| compound | symmetry | functional | result | measured |
|---|---|---|---|---|
| CaCuZnMnSe4 | P3m1 | DFT-r2SCAN | crystallographic density Dx 4.79 g/cm^3; ΔE vs. competing phases 56 meV atom⁻¹; cohesive energy of the solid 3.63 eV atom⁻¹; D(EF) 0.18 per eV per atom | - |
| Al6ON3 | P1 | DFT-r2SCAN | crystallographic density Dx 2.98 g/cm^3; ΔE vs. competing phases 457 meV atom⁻¹; cohesive energy of the solid 4.95 eV atom⁻¹; D(EF) 0.07 per eV per atom | - |
| MnNi3Al4 intermetallic | R-3m | DFT-r2SCAN | crystallographic density Dx 4.96 g/cm^3; ΔE vs. competing phases 158 meV atom⁻¹; cohesive energy of the solid 4.37 eV atom⁻¹; D(EF) 0.35 per eV per atom | - |
| Hf4Ta2ReC3N2 | P63/mmc | DFT-r2SCAN | crystallographic density Dx 14.43 g/cm^3; ΔE vs. competing phases 120 meV atom⁻¹; cohesive energy of the solid 7.91 eV atom⁻¹; D(EF) 0.32 per eV per atom | - |
| CdTeO2F2 | P2/c | DFT-r2SCAN | crystallographic density Dx 5.19 g/cm^3; cohesive energy of the solid 3.52 eV atom⁻¹ | - |
| copper iron rhodium oxide (Cu2FeRh3O7) | R3m | r2SCAN+U | crystallographic density Dx 6.70 g/cm^3; ΔE vs. competing phases 29 meV atom⁻¹ | - |
| lithium manganese phosphide (LiMnP) | R-3m | DFT-r2SCAN | crystallographic density Dx 3.15 g/cm^3; ΔE vs. competing phases 28 meV atom⁻¹; cohesive energy of the solid 3.47 eV atom⁻¹ | LiMnP (LiMnP type, P4/nmm): density = 3.05 g/cm³ (measured density) |
| NbCo2As3 | Pmn21 | r2SCAN+rVV10 | crystallographic density Dx 8.26 g/cm^3; ΔE vs. competing phases 17 meV atom⁻¹; cohesive energy of the solid 4.73 eV atom⁻¹; D(EF) 0.31 per eV per atom | - |
| copper scandium oxide (CuScO) | P-3 | DFT-r2SCAN | crystallographic density Dx 5.29 g/cm^3; ΔE vs. competing phases 132 meV atom⁻¹; cohesive energy of the solid 5.70 eV atom⁻¹; D(EF) 0.25 per eV per atom | - |
| HfNb2Fe6Sn3 intermetallic | Immm | DFT-r2SCAN | crystallographic density Dx 9.65 g/cm^3; ΔE vs. competing phases 78 meV atom⁻¹; cohesive energy of the solid 4.80 eV atom⁻¹; D(EF) 0.51 per eV per atom | - |
| Mn3Ni intermetallic | P4/mmm | DFT-r2SCAN | crystallographic density Dx 6.87 g/cm^3; ΔE vs. competing phases 8 meV atom⁻¹; cohesive energy of the solid 3.73 eV atom⁻¹; D(EF) 0.68 per eV per atom | - |
| Ga2TiO4Se | I222 | r2SCAN+U+rVV10 | crystallographic density Dx 5.15 g/cm^3; ΔE vs. competing phases 50 meV atom⁻¹ | - |
| Ba2AgAu6 | C2 | DFT-r2SCAN | crystallographic density Dx 11.75 g/cm^3; ΔE vs. competing phases 16 meV atom⁻¹; cohesive energy of the solid 3.62 eV atom⁻¹; D(EF) 0.30 per eV per atom | - |
| Ag2ScCl7 | P-1 | r2SCAN+rVV10 | crystallographic density Dx 3.45 g/cm^3; ΔE vs. competing phases 13 meV atom⁻¹; cohesive energy of the solid 3.31 eV atom⁻¹ | - |
| LuAl3O6 | P21/c | DFT-r2SCAN | crystallographic density Dx 6.16 g/cm^3; ΔE vs. competing phases 35 meV atom⁻¹; cohesive energy of the solid 6.65 eV atom⁻¹ | - |
| lithium lanthanum rhodium arsenide (LiLa2Rh4As3) | P-4m2 | DFT-r2SCAN | crystallographic density Dx 8.46 g/cm^3; ΔE vs. competing phases -7 meV atom⁻¹; cohesive energy of the solid 5.00 eV atom⁻¹; D(EF) 0.35 per eV per atom | - |
| Ag2AlBO4 | P42/nnm | DFT-r2SCAN | crystallographic density Dx 5.72 g/cm^3; ΔE vs. competing phases 145 meV atom⁻¹; cohesive energy of the solid 5.15 eV atom⁻¹ | - |
| copper mercury tin selenide (Cu2Hg2SnSe5) | P4/mmm | r2SCAN+rVV10 | crystallographic density Dx 7.48 g/cm^3; ΔE vs. competing phases 156 meV atom⁻¹; cohesive energy of the solid 2.83 eV atom⁻¹; D(EF) 0.37 per eV per atom | - |
| LiCuZnIn2Te5 | P1 | r2SCAN+rVV10 | crystallographic density Dx 5.47 g/cm^3; ΔE vs. competing phases 15 meV atom⁻¹; cohesive energy of the solid 3.05 eV atom⁻¹ | - |
| GaCrGeS5 | P1 | r2SCAN+rVV10 | crystallographic density Dx 3.55 g/cm^3; ΔE vs. competing phases 22 meV atom⁻¹; cohesive energy of the solid 4.00 eV atom⁻¹ | - |
| bismuth aluminum telluride (BiAl3Te6) | P1 | r2SCAN+rVV10 | crystallographic density Dx 5.34 g/cm^3; ΔE vs. competing phases 29 meV atom⁻¹; cohesive energy of the solid 3.31 eV atom⁻¹ | - |
| lanthanum scandium germanide (La3ScGe3) | Cc | DFT-r2SCAN | crystallographic density Dx 5.97 g/cm^3; ΔE vs. competing phases 61 meV atom⁻¹; cohesive energy of the solid 4.83 eV atom⁻¹; D(EF) 0.42 per eV per atom | - |
| Y2PtSe5 | P21/m | r2SCAN+rVV10 | crystallographic density Dx 7.00 g/cm^3; ΔE vs. competing phases 104 meV atom⁻¹; cohesive energy of the solid 4.97 eV atom⁻¹ | - |
| Ba3PbPo3Te | Pm-3m | r2SCAN+rVV10 | crystallographic density Dx 6.64 g/cm^3; ΔE vs. competing phases 36 meV atom⁻¹; cohesive energy of the solid 3.95 eV atom⁻¹ | - |